Computed values

Formula	Symmetry	Theory	D(EF) [per eV per atom]
Mn3Si5	P-4n2	DFT-r2SCAN	0.38
Rh5Y4Zr	P4/mmm	DFT-r2SCAN	0.51